First-principles data

Sn2Cu3Ag3 (space group Pm)
functional: PET-OMat-S (machine-learned potential)
lowest optical phonon at the zone centre (negative if imaginary): 49.80 cm⁻¹

Ga2SeS (space group R3m)
functional: PBEsol+D3(BJ)
lowest optical phonon at the zone centre (negative if imaginary): 61.55 cm⁻¹

SiSn (space group Pmma), -2.4% biaxial strain in the (001) plane
functional: DFT-PBEsol
remark: doubtful
lowest optical phonon at the zone centre (negative if imaginary): 21.71 cm⁻¹

Hf2SSe3 (space group P3m1), -1.5% biaxial strain in the (0001) plane
functional: PBE+D3(BJ)
lowest optical phonon at the zone centre (negative if imaginary): 24.27 cm⁻¹

Mg2SO4 (space group P2/c)
functional: SevenNet-l3i5 (machine-learned potential)
lowest optical phonon at the zone centre (negative if imaginary): 71.16 cm⁻¹

NbTa2Si6 (space group C222)
functional: MACE-MPA-0 (machine-learned potential)
lowest optical phonon at the zone centre (negative if imaginary): 123.8 cm⁻¹

MgGeN2 (space group R3m), +1.6% biaxial strain in the (0001) plane, other dimensions held
functional: MACE-MPA-0+D3(BJ) (machine-learned potential)
lowest optical phonon at the zone centre (negative if imaginary): 149.6 cm⁻¹

HfSSe (space group C2/m), at 4.5 GPa
functional: PBE+D3(BJ)
lowest optical phonon at the zone centre (negative if imaginary): 60.59 cm⁻¹

Ge3Si3N8 (space group Imm2), -1.5% biaxial strain in the (001) plane
functional: DFT (LDA)
lowest optical phonon at the zone centre (negative if imaginary): 171.6 cm⁻¹
mean electronic relative permittivity: 5.837
long-wavelength refractive index (mean over directions): 2.416

CdHgSe2 (space group P-4m2)
functional: DFT-r2SCAN
lowest optical phonon at the zone centre (negative if imaginary): 20.57 cm⁻¹

Pt2CuAl (space group P4/mmm), +3.6% uniaxial strain along [001], other dimensions held
functional: MACE-MPA-0 (machine-learned potential)
lowest optical phonon at the zone centre (negative if imaginary): 86.43 cm⁻¹

HgCs2Te2 (space group Pbam)
functional: DFT-PBEsol
lowest optical phonon at the zone centre (negative if imaginary): 14.84 cm⁻¹
mean electronic relative permittivity: 4.798
long-wavelength refractive index (mean over directions): 2.191

AlInMgO4 (space group R3m)
functional: DFT-PBE
lowest optical phonon at the zone centre (negative if imaginary): 117.7 cm⁻¹
mean electronic relative permittivity: 3.640
long-wavelength refractive index (mean over directions): 1.908
birefringence (extraordinary less ordinary index): -0.092

MnSrO3 (space group P6_3/mmc), on the lattice of BaMnO3
functional: DFT-PBE
lowest optical phonon at the zone centre (negative if imaginary): -117.3 cm⁻¹

NbYBa2O6 (space group Fm-3m), -4.5% uniaxial strain along [111]
functional: MACE-MPA-0 (machine-learned potential)
lowest optical phonon at the zone centre (negative if imaginary): -107.5 cm⁻¹

Hf2ZnMgO6 (space group R3)
functional: DFT-PBEsol
lowest optical phonon at the zone centre (negative if imaginary): 113.7 cm⁻¹